DFT results

amorphous SiO$_2$ surface bearing 4.1 OH groups per nm², reaction O-H* + RuCp2 → O-Ru(C5H5)* + CpH (RuCp2 = bis(cyclopentadienyl)ruthenium) at a full inhibitor layer of acetic acid (bound by AcOH + OH* → C2H3O2* + H2O; 3.4 per nm²), 1.45 nm² cell, gas at 10 Pa
functional: transition-state theory on HSE06-D3(BJ)//r²SCAN+rVV10
remark: not checked against measurements; an unconfirmed saddle; one patch of a glass that a learned potential made; the slab has a lower form; with estimated vibrations
Arrhenius activation energy of the surface reaction starting from the adsorbed state at 250 °C: 3.52 eV
log10(k/s⁻¹) from the adsorbed state at 250 °C: -22.3
log10 of the back-reaction rate constant in s⁻¹ at 250 °C: 5.3
log10 of the reaction probability per surface collision at 250 °C: -33.0